Relaxed structures from a DFT study of these cases:
- an N vacancy with added S near the interface of Si3N4 on the polar faces of GaN
- an N vacancy near the interface of Si3N4 on the polar faces of GaN

They can include metastable forms and reference structures, such as a clean host or a free molecule. Learned potentials proposed many of the starting structures, and made any amorphous part.

A periodic cell (Ga75H21N145SSi50, charge +1), relaxed in HSE06:
292
Lattice="11.4786 0 0 -0.4415 11.4701 0 -0.2932 -0.2245 23.9293" pbc="T T T"
H 7.239 10.303 0.027
N 10.16 1.231 0.446
N 0.029 6.631 0.543
N 9.184 4.405 0.687
N 6.993 1.968 0.813
N 3.839 2.716 0.839
N 0.761 3.567 0.838
N 6.13 4.983 0.762
N 2.167 8.859 0.835
N 10.539 9.637 0.789
N 4.303 11.091 0.78
N 1.687 0.434 0.858
N 3.056 5.779 0.882
N 8.306 7.359 0.93
N 5.266 8.08 0.897
N 7.417 10.404 1.013
Ga 8.738 2.501 1.251
Ga 9.231 10.973 1.316
Ga 6.529 0.274 1.448
Ga 0.404 1.682 1.358
Ga 5.691 3.175 1.407
Ga 10.951 4.876 1.415
Ga 4.754 6.264 1.413
Ga 1.782 7.032 1.364
Ga 10.134 7.843 1.351
Ga 0.841 10.184 1.389
Ga 3.376 0.904 1.454
Ga 2.583 4.085 1.464
Ga 7.845 5.564 1.455
Ga 3.918 9.339 1.491
Ga 6.999 8.616 1.561
N 0.356 1.747 3.334
N 8.798 2.51 3.268
N 10.969 4.837 3.337
N 10.108 7.85 3.314
N 9.221 10.942 3.297
N 6.534 0.201 3.401
N 3.479 0.952 3.403
N 5.656 3.266 3.368
N 2.572 4.004 3.406
N 7.877 5.553 3.377
N 4.819 6.321 3.384
N 1.693 7.093 3.351
N 3.913 9.368 3.41
N 0.817 10.126 3.363
N 7.005 8.616 3.465
Ga 7.014 2.001 3.95
Ga 1.685 0.458 3.973
Ga 10.093 1.243 3.982
Ga 3.905 2.738 4.022
Ga 0.805 3.514 3.989
Ga 9.213 4.272 3.974
Ga 6.104 5.033 4.014
Ga 3.028 5.809 3.97
Ga -0.049 6.605 4.01
Ga 8.353 7.338 4.011
Ga 2.127 8.865 4.011
Ga 10.532 9.651 3.969
Ga 7.456 10.432 3.997
Ga 5.23 8.086 4.051
Ga 4.346 11.161 4.051
N 1.695 0.468 5.949
N 10.097 1.234 5.947
N 7.011 1.994 5.927
N 0.815 3.516 5.948
N 9.219 4.281 5.928
N 3.029 5.808 5.941
N 10.532 9.654 5.934
N 3.908 2.749 5.975
N 6.12 5.037 5.959
N -0.06 6.587 5.962
N 8.346 7.349 5.958
N 5.229 8.1 5.988
N 2.139 8.879 5.96
N 7.454 10.421 5.951
N 4.347 11.165 5.997
Ga 6.563 0.217 6.588
Ga 3.452 0.972 6.609
Ga 0.385 1.737 6.606
Ga 8.765 2.5 6.574
Ga 5.678 3.248 6.584
Ga 2.583 4.028 6.587
Ga 10.984 4.79 6.574
Ga 7.887 5.555 6.551
Ga 4.789 6.304 6.589
Ga 1.724 7.09 6.574
Ga 10.108 7.882 6.584
Ga 7.004 8.633 6.559
Ga 3.901 9.377 6.602
Ga 0.822 10.161 6.589
Ga 9.213 10.924 6.584
N 8.762 2.509 8.533
N 5.675 3.243 8.542
N 11 4.791 8.533
N 7.885 5.567 8.496
N 4.797 6.294 8.542
N 1.734 7.094 8.522
N 6.995 8.638 8.51
N 3.9 9.365 8.548
N 9.207 10.931 8.545
N 6.554 0.204 8.557
N 3.457 0.976 8.57
N 0.396 1.734 8.585
N 2.586 4.024 8.551
N 10.117 7.909 8.551
N 0.841 10.162 8.56
Ga 9.214 4.306 9.113
Ga 6.132 5.021 9.147
Ga -0.029 6.595 9.092
Ga 8.322 7.36 9.077
Ga 5.236 8.087 9.129
Ga 10.092 1.244 9.173
Ga 6.999 1.986 9.182
Ga 3.906 2.757 9.205
Ga 0.845 3.516 9.223
Ga 3.026 5.802 9.186
Ga 2.142 8.866 9.199
Ga 10.561 9.721 9.2
Ga 7.444 10.406 9.171
Ga 4.327 11.151 9.165
Ga 1.719 0.454 9.26
N -0.029 6.63 11.032
N 8.337 7.384 11.011
N 10.072 1.262 11.12
N 9.216 4.352 11.05
N 6.154 4.99 11.11
N 3.018 5.802 11.138
N 5.248 8.048 11.075
N 4.29 11.099 11.108
N 1.731 0.44 11.248
N 7.005 1.968 11.158
N 3.907 2.764 11.166
N 0.839 3.535 11.228
N 2.15 8.836 11.171
N 10.573 9.785 11.211
N 7.433 10.394 11.154
Ga 10.114 7.922 11.476
Ga 10.98 4.869 11.628
Ga 6.484 0.164 11.72
Ga 8.782 2.573 11.694
Ga 7.886 5.625 11.679
Ga 4.806 6.251 11.704
Ga 6.992 8.592 11.697
Ga 3.937 9.292 11.73
Ga 0.363 1.719 11.835
Ga 5.675 3.22 11.772
Ga 1.705 7.055 11.803
Ga 9.134 11.018 11.812
Ga 3.503 0.972 11.851
Ga 2.615 4.052 11.917
Ga 0.94 10.123 11.966
H 3.762 1.116 13.441
H 0.221 1.522 13.378
N 6.107 0.003 13.555
N 8.967 2.969 13.55
N 10.828 5.224 13.585
N 8.14 5.795 13.604
N 5.001 6.09 13.609
N 6.905 8.268 13.598
S 10.11 8.29 13.716
N 4.043 8.702 13.744
N 2.94 4.263 13.802
N 1.508 7.084 13.758
N 9.022 0.016 13.936
N 5.571 3.129 13.869
H -0.009 4.514 14.003
N 1.528 9.795 13.962
H 6.538 3.375 14.102
Si 9.184 4.579 14.085
H 4.282 9.636 14.111
Si 8.218 7.375 14.222
Si 5.423 7.607 14.207
Si 4.54 4.632 14.363
Si -0.024 6.714 14.37
H 0.446 2.647 14.467
Si 2.405 8.363 14.497
H 9.325 11.005 14.485
Si 5.593 1.331 14.581
Si 6.96 11.192 14.633
Si 8.839 1.725 14.712
N 0.543 3.408 15.143
N 7.256 1.387 15.28
Si 2.176 3.892 15.276
Si 0.884 10.596 15.263
N 1.514 0.801 15.515
N 9.223 4.342 15.745
N 10.662 10.65 15.693
N 3.365 2.729 15.849
N 4.655 0.456 15.904
N 10.1 1.837 15.913
N 5.665 7.65 15.912
N 8.418 7.787 15.905
N 6.593 10.173 15.933
N 4.695 4.82 16.092
N -0.375 6.736 16.059
Si 10.616 3.452 16.183
N 2.794 8.043 16.183
Si -0.106 0.801 16.302
Si 3.018 1.168 16.286
H 9.051 5.11 16.379
N 1.942 5.238 16.412
Si 7.004 8.586 16.471
Si 9.797 7.548 16.93
Si 4.359 7.925 16.924
N 1.276 10.02 16.9
Si 5.268 10.866 16.929
Si 4.528 3.329 16.99
H 6.411 2.044 17.077
Si 3.443 5.383 17.212
Si 0.502 5.7 17.215
Si -0.375 10.191 17.31
N 4.236 9.578 17.531
N 11.069 4.18 17.635
Si 2.501 9.167 17.614
N 5.678 2.342 17.724
N 2.581 1.348 17.928
H 6.815 6.037 17.852
N 10.291 8.896 17.934
N -0.152 0.305 18.016
N 9.405 6.401 18.112
N 4.055 6.689 18.111
N 6.835 0.115 18.182
N 3.492 3.992 18.206
N 7.065 8.763 18.17
H 2.042 0.606 18.346
N 0.603 6.727 18.614
H 8.715 2.129 18.727
Si 7.925 5.975 18.818
Si 2.676 2.716 18.947
Si 7.356 10.357 18.893
N 9.641 2.191 19.136
Si 10.055 3.868 19.077
Si 5.884 1.27 19.165
N 2.103 8.837 19.34
Si 10.359 0.671 19.438
N 8.355 4.411 19.355
Si 10.569 6.493 19.406
N 8.972 10.658 19.5
Si 10.1 9.284 19.645
Si 6.496 8.116 19.738
Si 4.276 6.264 19.837
N 4.972 -0.085 19.959
N 1.312 3.021 19.979
Si 1.606 7.257 19.958
N 3.836 2.27 20.106
N 10.933 4.956 20.092
N 5.427 4.891 20.178
N 2.566 5.851 20.284
N 7.496 6.851 20.259
N 9.891 7.763 20.326
N 4.889 7.914 20.279
N 6.635 9.745 20.329
N 6.4 2.466 20.373
N 2.136 0.312 20.506
Si 7.11 4.029 20.452
Si 1.133 4.646 20.629
N -0.031 9.881 20.583
Si 1.715 10.057 20.582
Si 3.77 0.716 20.806
Si 4.897 3.352 20.762
Si 4.777 9.732 20.812
N 10.99 0.923 21.147
Si 1.129 1.591 21.062
H -0.39 10.692 21.102
Si 8.688 7.364 21.482
H 0.147 8.214 21.504
N 0.692 7.355 21.555
N 3.135 9.881 21.674
Si 7.258 10.086 21.926
N 8.368 0.272 22.155
N 7.361 4.295 22.182
N 0.774 4.824 22.332
N 8.195 8.735 22.328
N 4.511 3.626 22.414
N 9.544 6.018 22.365
N 5.525 10.14 22.407
H 7.564 0.82 22.479
N 4.07 0.932 22.477
Si 9.804 1.25 22.514
N 1.673 2.295 22.543
N 10.12 3.025 22.526
H 5.483 6.11 22.559
Si -0.169 6.227 22.654
Si 8.968 4.388 22.843
Si 5.781 4.715 22.942
Si 3.424 2.399 23.05
Si 0.376 3.345 23.048
Si 4.05 10.825 22.963
H 1.931 8.636 23.744
H 10.176 9.396 23.7
H 5.014 7.911 23.809
H 7.961 7.295 23.851

A periodic cell (Ga75H21N145SSi50, charge +1), relaxed in HSE06:
292
Lattice="11.4786 0 0 -0.4415 11.4701 0 -0.2932 -0.2245 23.9293" pbc="T T T"
H 7.238 10.299 0.024
N 10.159 1.231 0.443
N 0.028 6.631 0.542
N 9.183 4.406 0.686
N 6.991 1.967 0.807
N 3.838 2.715 0.839
N 0.76 3.567 0.836
N 6.13 4.982 0.764
N 2.166 8.859 0.835
N 10.537 9.637 0.788
N 4.301 11.09 0.778
N 1.685 0.434 0.852
N 3.055 5.778 0.878
N 8.305 7.358 0.93
N 5.264 8.079 0.897
N 7.415 10.403 1.01
Ga 8.734 2.501 1.254
Ga 9.229 10.971 1.318
Ga 6.529 0.274 1.448
Ga 0.404 1.681 1.359
Ga 5.691 3.174 1.41
Ga 10.95 4.876 1.417
Ga 4.751 6.264 1.416
Ga 1.782 7.032 1.367
Ga 10.132 7.843 1.354
Ga 0.84 10.184 1.39
Ga 3.373 0.903 1.454
Ga 2.582 4.086 1.465
Ga 7.844 5.564 1.459
Ga 3.917 9.338 1.493
Ga 6.997 8.615 1.562
N 0.354 1.746 3.333
N 8.796 2.51 3.267
N 10.967 4.836 3.337
N 10.105 7.849 3.314
N 9.219 10.942 3.295
N 6.532 0.2 3.398
N 3.476 0.951 3.402
N 5.655 3.264 3.368
N 2.57 4.003 3.406
N 7.875 5.553 3.379
N 4.816 6.319 3.385
N 1.691 7.092 3.351
N 3.911 9.367 3.41
N 0.814 10.126 3.362
N 7.003 8.615 3.465
Ga 1.683 0.457 3.977
Ga 10.09 1.243 3.983
Ga 7.012 1.999 3.954
Ga 3.902 2.737 4.023
Ga 0.803 3.513 3.991
Ga 9.21 4.271 3.977
Ga 6.102 5.032 4.017
Ga 3.025 5.808 3.974
Ga -0.052 6.605 4.013
Ga 8.351 7.338 4.016
Ga 2.124 8.865 4.013
Ga 10.529 9.651 3.971
Ga 7.453 10.432 4
Ga 5.229 8.086 4.055
Ga 4.345 11.161 4.052
N 1.69 0.467 5.949
N 10.092 1.233 5.945
N 7.009 1.992 5.928
N 0.812 3.515 5.947
N 9.216 4.279 5.93
N 3.026 5.807 5.942
N 10.527 9.654 5.933
N 7.45 10.42 5.95
N 3.906 2.748 5.974
N 6.117 5.035 5.96
N -0.064 6.587 5.963
N 8.343 7.349 5.961
N 5.227 8.099 5.99
N 2.135 8.878 5.961
N 4.346 11.164 5.996
Ga 6.561 0.215 6.595
Ga 3.45 0.971 6.609
Ga 0.379 1.736 6.608
Ga 8.763 2.497 6.58
Ga 5.676 3.246 6.587
Ga 2.58 4.026 6.589
Ga 10.981 4.789 6.576
Ga 7.884 5.554 6.554
Ga 4.787 6.303 6.592
Ga 1.72 7.089 6.575
Ga 10.104 7.884 6.591
Ga 7.002 8.635 6.566
Ga 3.898 9.377 6.603
Ga 0.816 10.159 6.592
Ga 9.209 10.924 6.588
N 8.76 2.505 8.537
N 5.672 3.241 8.543
N 10.996 4.791 8.534
N 7.881 5.565 8.498
N 4.795 6.292 8.544
N 1.731 7.091 8.522
N 6.993 8.64 8.515
N 3.897 9.364 8.548
N 9.201 10.931 8.543
N 6.552 0.202 8.559
N 3.454 0.974 8.565
N 0.387 1.734 8.582
N 2.583 4.022 8.551
N 10.112 7.912 8.556
N 0.831 10.158 8.56
Ga 9.21 4.302 9.115
Ga -0.035 6.595 9.094
Ga 8.318 7.36 9.08
Ga 5.234 8.087 9.131
Ga 1.713 0.455 9.248
Ga 10.086 1.235 9.191
Ga 6.997 1.982 9.189
Ga 3.903 2.754 9.208
Ga 0.841 3.514 9.223
Ga 6.129 5.018 9.15
Ga 3.023 5.799 9.187
Ga 2.137 8.865 9.193
Ga 10.548 9.73 9.216
Ga 7.446 10.409 9.193
Ga 4.326 11.151 9.168
N -0.035 6.63 11.035
N 8.333 7.381 11.014
N 10.069 1.252 11.129
N 9.212 4.349 11.05
N 6.151 4.986 11.113
N 3.014 5.799 11.139
N 5.244 8.045 11.076
N 4.284 11.1 11.106
N 1.72 0.438 11.224
N 7.002 1.966 11.164
N 3.904 2.76 11.167
N 0.837 3.535 11.228
N 2.146 8.832 11.166
N 10.553 9.793 11.224
N 7.43 10.396 11.165
Ga 10.109 7.93 11.466
Ga 10.975 4.866 11.624
Ga 6.479 0.162 11.737
Ga 8.785 2.565 11.699
Ga 7.884 5.62 11.678
Ga 4.804 6.248 11.703
Ga 6.99 8.597 11.694
Ga 3.934 9.295 11.72
Ga 0.356 1.714 11.826
Ga 5.671 3.212 11.773
Ga 1.701 7.053 11.797
Ga 3.485 0.964 11.855
Ga 2.614 4.046 11.915
Ga 0.92 10.125 11.919
Ga 9.104 11.041 11.946
H 3.641 1.085 13.434
H 0.256 1.523 13.377
N 6.071 -0.007 13.569
N 8.999 2.957 13.55
N 10.832 5.218 13.587
N 8.144 5.785 13.604
N 5.001 6.083 13.609
N 6.907 8.259 13.596
S 10.115 8.278 13.717
N 4.046 8.695 13.742
N 2.941 4.261 13.804
N 1.511 7.077 13.758
N 9 0.021 13.867
N 5.575 3.12 13.884
N 1.54 9.783 13.949
H -0.003 4.51 13.992
H 6.544 3.374 14.105
Si 9.185 4.564 14.085
H 4.29 9.633 14.097
Si 8.217 7.365 14.217
Si 5.426 7.601 14.203
Si 4.543 4.626 14.364
Si -0.022 6.705 14.368
H 0.444 2.657 14.454
Si 2.415 8.349 14.488
Si 5.658 1.329 14.609
Si 8.883 1.639 14.644
Si 7 11.179 14.579
H 9.852 10.585 15.108
N 0.548 3.395 15.155
Si 0.947 10.596 15.245
N 7.294 1.371 15.284
Si 2.178 3.895 15.277
N 1.54 0.786 15.541
N 9.219 4.344 15.748
N 10.691 10.67 15.694
N 4.675 0.473 15.916
N 10.117 1.821 15.905
N 3.364 2.741 15.861
N 5.668 7.647 15.91
N 8.421 7.79 15.901
N 6.605 10.174 15.915
N 4.697 4.83 16.094
N -0.374 6.733 16.06
Si 10.603 3.449 16.176
N 2.793 8.045 16.181
Si -0.051 0.868 16.334
Si 3.057 1.179 16.297
H 9.061 5.119 16.375
N 1.941 5.239 16.414
Si 7.003 8.593 16.459
Si 9.793 7.534 16.925
Si 4.364 7.929 16.921
N 1.257 10.008 16.882
Si 5.29 10.868 16.913
Si 4.536 3.341 16.995
H 6.423 2.059 17.077
Si 3.443 5.39 17.211
Si 0.498 5.696 17.215
Si -0.362 10.19 17.355
N 4.234 9.588 17.517
N 11.065 4.174 17.631
Si 2.504 9.166 17.603
N 5.69 2.356 17.726
H 6.813 6.037 17.849
N 2.591 1.356 17.931
N 10.271 8.902 17.924
N -0.138 0.307 18.016
N 9.402 6.399 18.115
N 4.053 6.696 18.111
N 6.841 0.118 18.178
N 3.497 4.003 18.211
N 7.063 8.767 18.163
H 2.12 0.594 18.39
N 0.597 6.731 18.611
H 8.744 2.118 18.654
Si 7.92 5.972 18.817
Si 7.354 10.359 18.887
Si 2.681 2.728 18.95
N 9.642 2.187 19.124
Si 10.053 3.868 19.074
Si 5.892 1.274 19.16
N 2.097 8.844 19.326
Si 10.357 0.675 19.448
N 8.354 4.41 19.355
Si 10.566 6.49 19.407
N 8.974 10.662 19.491
Si 10.088 9.282 19.65
Si 6.496 8.119 19.733
Si 4.276 6.267 19.835
N 4.973 -0.08 19.953
N 1.311 3.025 19.975
Si 1.603 7.26 19.952
N 3.831 2.276 20.113
N 10.932 4.954 20.089
N 5.427 4.893 20.178
N 2.564 5.856 20.28
N 7.494 6.853 20.256
N 9.888 7.762 20.323
N 4.889 7.918 20.275
N 6.637 9.748 20.325
N 6.398 2.466 20.374
N 2.137 0.314 20.5
Si 7.11 4.028 20.453
Si 1.132 4.649 20.629
N -0.033 9.887 20.565
Si 1.717 10.059 20.577
Si 3.773 0.719 20.805
Si 4.897 3.354 20.765
Si 4.778 9.736 20.807
N 10.991 0.927 21.142
Si 1.133 1.596 21.06
H -0.391 10.698 21.086
N 0.689 7.358 21.55
Si 8.685 7.363 21.482
H 0.141 8.215 21.5
N 3.134 9.884 21.666
Si 7.257 10.09 21.924
N 8.368 0.275 22.148
N 7.361 4.295 22.181
N 0.773 4.827 22.331
N 8.198 8.74 22.321
N 4.513 3.627 22.416
N 9.543 6.02 22.362
N 5.524 10.142 22.402
H 7.562 0.826 22.464
N 4.068 0.932 22.476
Si 9.802 1.253 22.519
N 1.674 2.298 22.54
N 10.12 3.027 22.523
H 5.487 6.11 22.56
Si -0.17 6.23 22.656
Si 8.968 4.389 22.845
Si 5.782 4.716 22.946
Si 0.376 3.347 23.048
Si 4.049 10.825 22.963
Si 3.425 2.401 23.051
H 1.929 8.635 23.745
H 10.174 9.395 23.699
H 5.011 7.907 23.809
H 7.959 7.29 23.851
